{"compound": "clean cubic TaN(100) in a distorted geometry", "system": "Al atom (bonded to 3 Cl, and to N of the surface) of intact adsorbed AlCl3, surface coverage 0.65 nm⁻²", "method": "PBEsol ΔSCF on r2SCAN+rVV10 geometries", "remark": "its lab check passed, but had no case like this; the thin slab distorts; the surface is metastable, as it has a lower form; the slab is probably too thin, so it may be 0.4 eV off; its calibration, in a metal, may not carry over", "Al 2p3/2 core-level binding energy relative to EF (calibrated against one experimental peak) [eV]": 75.12}
{"compound": "amorphous 4:2:3 indium-gallium-zinc oxide", "system": "In atom (bonded to 6 O at 2.09 to 2.23 Å), no defects, quench #5", "method": "r2SCAN with semicore states", "remark": "such values missed their lab check, which had only other elements; a learned potential made the glass", "¹¹⁵In C_Q [MHz]": -191}
{"compound": "EtCOOH adsorbed on Si0.5Ge0.5(100)-(2×1), with one H on each dimer atom", "system": "coverage 0.82 per nm², reacted: C3H7O2 (with H from the surface, on Si)", "method": "rev-vdW-DF2//r2SCAN+rVV10", "remark": "not checked against measurements; one random arrangement of the alloy; other products may be lower", "adsorption energy of the reacted state relative to the gas-phase molecule (negative if exothermic) [eV]": -1.05}
{"compound": "c-CH(O)CHCH2CH2CHCH/Ir(211)", "method": "RPBE//rev-vdW-DF2", "remark": "the same calculation in rev-vdW-DF2 missed its lab check", "formation energy referenced to gas-phase H2O, CH4 and H2 [eV]": 6.92}
{"compound": "amorphous 2:1:1 indium-gallium-zinc oxide", "system": "O atom (bonded to 1 In, 2 Ga and 1 Zn; 3.00 Å from the defect) at an O vacancy (charge 0; the missing O was bonded to 3 In and 1 Zn; nearest metals In at 1.8 Å, In at 2.0 Å, Zn at 2.1 Å, In at 2.6 Å and Ga at 3.3 Å)", "method": "LAK on r2SCAN geometries", "remark": "such values missed their lab check; a learned potential made the glass", "¹⁷O NMR quadrupolar coupling parameter C_Q [MHz]": 1.79}
{"compound": "amorphous In-Ga-Zn oxide (In:Ga:Zn = 5:1:6)", "system": "In atom (bonded to 5 O; 3.76 Å from the defect) at an O vacancy holding one H (charge +1; as H on metal; the missing O was bonded to 2 In and 2 Zn; nearest metals Zn at 2.2 Å, In at 2.2 Å, Zn at 2.6 Å, Zn at 2.6 Å and In at 2.7 Å)", "method": "HSE06 on r2SCAN geometries", "remark": "such values missed their lab check, which had only other elements; a learned potential made the glass", "¹¹⁵In C_Q [MHz]": 168}
{"compound": "SiH(NMe2)3 adsorbed on hydroxylated α-Al2O3(0001), with 15.3 bridging OH per nm²", "system": "coverage 0.73 per nm², intact", "method": "ωB97M-V//r2SCAN+rVV10", "remark": "not checked against measurements", "electronic adsorption energy ΔE_ads, exothermic negative [eV]": -0.90}
{"compound": "AlN (wurtzite), Mg content 25% and Ge content 25% of cation sites", "system": "cell and ions relaxed to zero stress, single Al24Mg12Ge12N48 SQS cell", "method": "DFT (LDA)", "static dielectric constant perpendicular to c at fixed strain": 8.86, "low-frequency dielectric constant for E ∥ c, clamped cell": 10.05}
{"compound": "4H-SiC", "system": "interstitial tantalum (Ta_i), spin magnetic moments of 1 and 0 μB in charge states +2 and +1, respectively", "method": "DFT-HSE06", "remark": "such values missed their lab check", "Franck–Condon relaxation energy in charge state +2 after a vertical transition from charge state +1 [eV]": 0.32, "mean number of phonons emitted (Huang–Rhys factor) on relaxing in charge state +2 from the charge +1 geometry": 7.6, "effective mode energy in charge state +2, one-dimensional +2/+1 configuration coordinate [meV]": 34, "Franck–Condon relaxation energy in charge state +1 after a vertical transition from charge state +2 [eV]": 0.32, "mean number of phonons emitted (Huang–Rhys factor) on relaxing in charge state +1 from the charge +2 geometry": 7.4, "effective mode energy in charge state +1, one-dimensional +2/+1 configuration coordinate [meV]": 35}
{"compound": "Si", "system": "substitutional thallium dopant (TlSi), ground-state structure at each charge state q", "method": "DFT-HSE06", "Fermi level above EV at which the stable charge state changes between 0 and -1, for a hydrostatic volume change of -1.5% [eV]": 0.196, "Fermi level above EV at which the stable charge state changes between 0 and -1, for a hydrostatic volume change of +1.5% [eV]": 0.206, "ε(0/-1) − E_VBM at -2% (001) biaxial strain, lowest-energy orientation [eV]": 0.169, "ε(0/-1) − E_VBM at +2% (001) biaxial strain, lowest-energy orientation [eV]": 0.110, "ε(0/-1) − E_VBM for the lowest-energy orientation under [110] uniaxial stress at -1% strain [eV]": 0.171, "ε(0/-1) − E_VBM for the lowest-energy orientation under [110] uniaxial stress at +1% strain [eV]": 0.188}
{"compound": "polar orthorhombic (Pca21) HfO2 with Si on 6.25% of the cation sites", "system": "clamped to the polar phase's (111) plane at +2% biaxial strain, in its own lowest orientation, one quasi-random Hf30Si2O64 cell", "method": "HSE06 on r2SCAN+rVV10 geometries", "remark": "not checked against measurements; the polar phase is strongly distorted; the best-oriented polar phase is strongly distorted", "relative energy with respect to the ferroelectric Pca2_1 film [meV per formula unit]": 0.0}
{"compound": "the gas-phase ligand exchange MoOCl4 + Si2H6 → MoH(O)Cl3 + SiH3SiH2Cl", "method": "ωB97X-D3(BJ)", "length of the newly formed Si–Cl bond in the second product [Å]": 2.06, "Mayer bond index for the Si-Cl bond formed in the second product": 1.11, "net charge on the second product's reaction-site silicon from Hirshfeld population analysis [e]": 0.25}